Calculated properties

formula	space group	system	method	remark	result
amorphous GaZnO_x (Ga/Zn = 1/5)	-	Zn atom (bonded to 4 O at 1.94 to 2.03 Å) (the higher in coupling of 2 such), pristine, quenched model 7	HSE06 on r2SCAN geometries	such values missed their lab check; a learned potential made the glass	⁶⁷Zn quadrupolar coupling constant C_Q 22.8 MHz
V_P close to the coherent In₀.₅Ga₀.₅As/InP(001) heterointerface, In₀.₅Ga₀.₅As strained to InP	-	InP side of interface 1, d = 2.3 Å	TASK	one site in one model; one charge is only metastable; the same calculation in HSE06 missed its lab check	thermodynamic charge transition level ε(+3/+2) referenced to the In₀.₅Ga₀.₅As valence band maximum -0.23 eV; thermodynamic charge transition level ε(+3/+1) referenced to the In₀.₅Ga₀.₅As valence band maximum -0.50 eV; thermodynamic charge transition level ε(+2/+1) referenced to the In₀.₅Ga₀.₅As valence band maximum -0.76 eV
Cu diffusion along the Σ5 (210)[001] symmetric tilt grain boundary in fcc Ir	-	-	DFT (r2SCAN)	this method missed its lab check	diffusion activation energy along [001], including any defect formation 2.23 eV; diffusion activation energy along [1-20], including any defect formation 2.85 eV; minimum activation energy over directions, referenced to bulk diffusion -1.79 eV; activation energy in the easiest direction minus the bulk value, plus the segregation energy -2.01 eV
β-Si₃N₄(0001) surface terminated with 6.0 NH₂ and 6.0 NH per nm²	-	band of the N-H stretch of hydrogen-bonded NH bonded to two Si (one mode per cell) at the reacting site after the step N-H* + HfBr4 → N-HfBr3* + HBr, cell area 1.5 nm²	DFT (PBEsol)	the product may have lower forms	avg. bond length (stretching bonds) 1.060 Å
polar orthorhombic (Pca21) HfO2 with La on 6.25% of the cation sites and compensating vacancies on 1.56% of the O sites, with the dopants filling adjacent cation planes in turn, normal to the polar phase's c axis	-	stress-free, Hf30La2O63 cell, single domain, axis 1 the long one and 3 along the polarization as counted from fluorite	r2SCAN+rVV10	not checked against measurements	C11 377 GPa; C22 384 GPa; C33 367 GPa; C23 126 GPa; C13 108 GPa; C12 149 GPa
Pca2_1 Hf₀.₅Zr₀.₅O₂(001) ferroelectric capacitor with Si-terminated CoSi₂(001) electrodes under short-circuit boundary conditions	-	8 cation planes thick, ordered alloy, fluorite-type CoSi2 strained to fit the film, abrupt single-domain model, polarization counted from cubic fluorite, with 1/2 O added and 1/2 H added for each outermost cation at its top interface, polarized toward the top interface	TASK on r2SCAN+rVV10 geometries	not checked against measurements; the electrode is strained by up to 5.1%; an electrode reconstructed; electrons in the film probably pin an interface's barrier	electron barrier shift ΔΦe at the upper interface (nonstoichiometric minus stoichiometric) -1.40 eV
a shorted capacitor of wurtzite AlN (0001) between Pt(111) electrodes	-	8 cation planes thick, fcc Pt strained to fit the film, abrupt single-domain model, with 1 N removed and 1 O added for each outermost cation at its top interface, polarized toward the top interface	HSE06 band edges on the r2SCAN+rVV10 line-up	this method missed its lab check; an electrode reconstructed	electron injection barrier at the electrode from which the polarization points away 3.48 eV; φBn at the interface where P points from the film into the electrode 0.83 eV; EF − EV at the interface that the polarisation points away from 2.11 eV; hole SBH at the interface on the head side of the polarization vector 4.76 eV
hybrid organosilica glass (SiCOH) with CH₂ substituted for one in four bridging oxygens (simulation cell Si₃₂C₁₆O₄₈H₃₂)	-	reaction Si-O + CH3OH → Si-OCH3 + H-O of one molecule with one Si-O bond, at the saddle point for breaking one 1.63 Å bond between the attacked Si (bonded to 4 O) and the leaving O (bonded to 2 Si, bond angle 134°), selected for its low transition state	r2SCAN+rVV10	the glass is a bond-switching model	partial-Hessian imaginary frequency (remaining host atoms fixed) 107 cm^-1; d(Si–O) between the attacked and leaving atoms 1.97 Å; separation between the Si under attack and the incoming molecule's O 1.78 Å; O(molecule)–H(transferred) distance 1.34 Å; distance between the leaving O and the transferred H 1.09 Å
ordered Mg₀.₂₅Zn₀.₇₅Se	P-43m	Re_Zn, chemically ordered alloy, μ − μ_element = 0 eV for Re and 0 eV for Zn	r2SCAN with HSE06 band edges	the defect may not keep this charge in a larger cell; an unsure finite-size correction; not checked against measurements	energy of formation for net charge +4 with the electron chemical potential at the VBM 2.96 eV
amorphous Al2O3 with 7.2 OH per nm²	-	reaction O-H* + AlMe3 → O-AlMe2* + CH4 (first ligand exchange), 1.11 nm² cell	HSE06-D3(BJ)//r2SCAN+rVV10	not checked against measurements; one patch of a glass that a learned potential made	adsorption energy of the reactant before it reacts (negative values mean binding) -1.87 eV; reaction energy after desorption of the gaseous product, relative to the separated reactants -3.34 eV; energy of the adsorbed products relative to the separated reactants, before desorption -3.57 eV; energy cost of desorbing the gaseous product from the surface 0.23 eV
HfSiO₄ (hafnium silicate)	I4₁/amd	Ptᵢ, in the most stable geometry along its diffusion pathway	hybrid DFT (HSE06)	not checked against measurements	lowest eigenvalue of the elastic dipole tensor in charge state 0 (positive for lattice expansion) 11.7 eV; intermediate eigenvalue of the elastic dipole tensor in charge state 0 (positive for lattice expansion) 17.0 eV; largest principal value of the elastic dipole tensor in charge state 0 (positive for lattice expansion) 22.0 eV
bare, unpassivated (110) GaAs	-	surface Ga atom (bonded to 2 As, and to F and N of the adsorbate; 0.2 Å below the adsorbate-free surface's top heavy atom) beside reacted NF3 (split into FN (on As and Ga) and 2 × F (on Ga)), coverage = 0.74/nm2	r2SCAN on r2SCAN+rVV10 geometries	other products may be lower	ground-state Bader charge of Ga 1.25 e; Bader charge of Ga with the core hole (hole charge included) 1.34 e
reaction RuCl4(g) → 1/2 [RuCl4]2(g)	-	-	r2SCAN+rVV10//rev-vdW-DF2	this method missed its lab check, putting depositions too far uphill	Gibbs free energy of reaction at 300 °C and 1 bar partial pressure of each gas -0.14 eV; Gibbs free energy of reaction at 400 °C and 1 bar partial pressure of each gas -0.06 eV
bare TiN(100)	-	Cl atom (in Cl2Ti; bonded to Ti, and to Ti of the surface; one of 2 alike) of the adsorbed product of the step TiCl3* → TiCl2* + Cl* (earlier: TiCl4 dissociates at its bond to Cl), coverage 0.86 per nm²	r2SCAN+rVV10	the product may have lower forms	bond distance R(Cl–Ti) 2.30 Å; bond length between adsorbate Cl and surface Ti 2.58 Å; height along the surface normal, measured from the adsorbate-free slab's topmost heavy atom 2.5 Å
a free-standing (010) film of 6 cation layers cut from polar orthorhombic (Pca21) HfO2	-	polar axis c, 2×1 cell, bare, doped with 2 N for O and 1 O vacancy per 53 Å² cell, dopants in the second cation layer at the face with the higher vacuum level before doping	LDA on r2SCAN+rVV10 geometries	the same calculation in r2SCAN+rVV10 missed its lab check; the doped film is only metastable with the dopants in the middle; includes a rearrangement of a face with the dopants in the middle	seg. energy w.r.t. film centre (negative = favourable) -0.068 eV per N
SiO₂ layer on the 4H-SiC(11-20) surface	-	Si vacancy (charge +2; 2.2 Å into the 4H-SiC from the interface; nearest its centre are C at 0.5 Å, C at 1.6 Å and C at 1.6 Å) in a stack	PBEsol on HSE06 geometries	atoms' shifts narrowly missed their lab check; one small model of the interface; includes a wider rearrangement of the stack; atoms move off their sites	change in initial-state C 1s binding energy caused by the defect at one atom 0.5 Å from its centre 4.45 eV; initial-state C 1s core-level shift (CLS) in binding energy due to the defect for a single atom at 1.6 Å from its centre (lower in value of 2 inequivalent sites there) 1.84 eV; defect-induced ΔEB(C 1s) (initial state, one atom 1.6 Å from the defect center, higher of 2 distinct values there) 2.03 eV; change in initial-state C 1s binding energy caused by the defect at one atom 1.7 Å from its centre 1.95 eV; change in initial-state O 1s binding energy caused by the defect at one atom 2.3 Å from its centre 2.64 eV; change in initial-state Si 2p binding energy caused by the defect at one atom 2.9 Å from its centre 1.19 eV
InMe3 adsorbed on graphite(0001)	-	molecular adsorption, coverage 0.77 nm⁻²	r2SCAN+rVV10	-	minimum nonbonded In(ads)···C(surf) distance 3.19 Å
HfO₂:Ag (Pca2₁, 6.25% cation-site substitution, 4.69% of O sites vacant for charge balance)	-	zero stress, single Hf₃₀Ag₂O₆₁ SQS, single domain, axis 1 ∥ long axis, axis 3 ∥ P (fluorite reference)	DFT (r2SCAN)	not checked against measurements	C11 315 GPa; C22 367 GPa; C33 386 GPa; C23 129 GPa; C13 114 GPa; C12 137 GPa
gas-phase reaction Cu(acac)2 + SiCl₄ → Cu(acac)Cl + SiCl₃OC(CH₃)(CHC(CH₃)(O))	-	acac: acetylacetonate	ωB97X-D3(BJ)	-	transition-state entropy at 298 K and 1 bar (relative to the separated reactants, doublet path, step 1 of 2) -184.5 J/(mol K); zero-point contribution to the transition-state enthalpy (relative to the separated reactants, doublet path, step 1 of 2) 2.7 kJ/mol
H transfer to the surface (Si₃H₈* → SiH₃SiHSiH₃* + H*) on the Si-terminated (112) slab of tetragonal MoSi₂ with a preadsorbed Br layer of 6.5 atoms nm⁻²	-	surface cell area 1.24 nm²	harmonic transition-state theory on optB88-vdW//rev-vdW-DF2	the same calculation in rev-vdW-DF2 missed its lab check on clean surfaces' barriers; the surface itself rearranges; the layer rearranges into a higher form than its reference, and a lower one may exist; the layer has a lower arrangement that the search missed	log₁₀(k_−1/s⁻¹), reverse step, per site with θ = 1 for each reacting adsorbate, T = 300 °C 2.7
clean ZrN(100) surface after uptake of 2.4 Cl atoms/nm²	-	0.84 nm² surface cell	r2SCAN+rVV10	-	E_vac − EF 4.48 eV; ΔWF vs. unmodified surface 2.19 eV
bare Ge(111), with adatoms and rest atoms (2×2)	-	etch step ClF3(g) → ClF (near the surface, with no covalent bond to it) + 2 F (each on 1 Ge) (ClF3 breaking its Cl-F bond), 1.66 nm² surface cell	RPBE//r2SCAN+rVV10	not checked against measurements	product energy minus the sum of the isolated reactant energies -4.91 eV
Br-substituted GaN(0001) (8.6 NH₂ replaced per nm², top Ga initially 75% NH₂-capped and 25% NH₃-capped)	-	removal of one surface atom as GaBr3(g), 1.05 nm² surface cell	r2SCAN+rVV10	not checked against measurements; a rebuilt layer, which a real surface needn't reach; an upper bound; the polar slab has an unscreened field	removal energy of the most easily removed site found, with surface species providing any ligands 2.13 eV
a parallel bilayer of MgCl2 on SnS2 sliding from AbC AbC to AbC BcA stacking	-	sites lettered from the bottom, anions in capitals, strained to a common lattice	r2SCAN+rVV10	not checked against measurements	sliding energy barrier from AbC BcA stacking 11.18 meV per unit cell; sliding barrier per area (out of AbC BcA stacking) 0.974 meV/Å²; sliding barrier out of AbC AbC stacking 11.04 meV per unit cell; peak interlayer shear stress (out of AbC BcA stacking) 234 MPa
monoclinic ZrO2	P21/c	N on O's site next to interstitial F, charge -1, spin 1/2, on the O site with 3 Zr at a mean 2.09 Å, about C1 symmetry, nucleus: Zr with 6 O at 2.08 to 2.32 Å, 1 N at 2.12 Å and 1 F at 2.28 Å, 2.12 Å from the atom with the most spin	hybrid DFT (HSE06)	this charge is never the stable one	N↑ − N↓ in the atom's Voronoi cell 0.006 electrons; s-orbital spin population in the atom's PAW sphere 0.001 electrons; p-projected spin magnetization within the atom's PAW sphere 0.001 electrons; d-orbital spin population in the atom's PAW sphere 0.003 electrons; atomic f spin population ρf (PAW sphere) 0.001 electrons
single Cr atom adsorbed at a close-packed step of Au(100)	-	-	r2SCAN+rVV10	this method missed its lab check on barriers	terrace hopping barrier, upper terrace 0.686 eV; energy barrier for hops parallel to the step, at its lower edge 0.425 eV; energy barrier for an adatom at the upper step edge to hop down to the lower terrace 0.898 eV; Schwoebel barrier for hopping over the step edge (descent saddle less terrace saddle) 0.250 eV; step-down diffusion barrier via atomic exchange, relative to the upper-edge site 0.361 eV; additional step-edge barrier for exchange descent, taken as descent saddle energy minus terrace saddle energy -0.287 eV
monoanion [VO(C₆H₄O₂)(OH)₂]⁻ in water solution	-	square pyramidal, singlet, ligand bound by 2 phenolic O; ligand, in any protonation state: catecholate	B3LYP-D4/C-PCM with 12 explicit outer waters	-	mean bond length from V to the ligand's phenolic O 1.953 Å; average vanadium–oxo bond length 1.589 Å; average V–O(hydroxide) bond length 1.834 Å; number of solute–H···OH₂ hydrogen bonds to the outer waters 1; no. of H-bonds accepted from outer H₂O 5
ZrSi₂ (zirconium disilicide)	Cmcm	Na_Zr, chemical-potential range limited by precipitation of the pure elements or by vacancies forming spontaneously, without other compounds as competing phases	optB86b-vdW on r2SCAN geometries	not checked against measurements	heat of solution of bulk sodium at the Zr-rich limit 3.27 eV; heat of solution of bulk sodium at the Si-rich limit 1.26 eV
aqueous-solution reaction CH₃C(O)OOH + SiF₃(Si(GeH₃)₂(SiH₃)) ⇌ CH₃COOH + SiF₃(OSi(GeH₃)₂(SiH₃)), read left to right	-	non-ionized species at 1 mol·L⁻¹ in pure water, solvent not modeled explicitly	ωB97M-V/SMD//B3LYP-D4	checked against only a few measurements	ΔrG(25 °C) -503.0 kJ/mol; electronic reaction energy ΔE -508.2 kJ/mol
Si (silicon)	-	(Se_Si + Al_Si) complex, charge 0, spin 1/2, about C3v symmetry, nucleus: Si with 4 Si at 2.36 Å, 4.5 Å from the atom with the most spin, mean of 3 alike	PBEsol on HSE06 geometries	probably depends on the cell's size	N↑ − N↓ in the atom's Voronoi cell 0.002 electrons
2H-stacked MoS₂ (P63/mmc) in which titanium substitutes for 4.17% of the molybdenum atoms (impurity density 7.7×10²⁰ cm⁻³)	-	non-SOC calculation, bulk layered phase, ordered array of charge-neutral dopants, undoped lattice constants from r2SCAN+rVV10	r2SCAN on r2SCAN+rVV10 geometries	not checked against measurements; its carriers just fill a band of the ordered array, and might be free in a random alloy	theoretical Eg(doped) − Eg(undoped), taken between host-like band edges -0.087 eV
ZnInGaO₄ (indium gallium zinc oxide)	R3m	W_In, ordered structure, charge state +2, 1 unpaired electron	hybrid DFT (HSE06)	its small supercell probably lowers the symmetry	on-site spring constant k_min of tungsten in the most compliant direction 21.6 eV/Å²; on-site IFC of W (intermediate axis) 31.3 eV/Å²; on-site spring constant k_max of tungsten in the direction of greatest stiffness 32.9 eV/Å²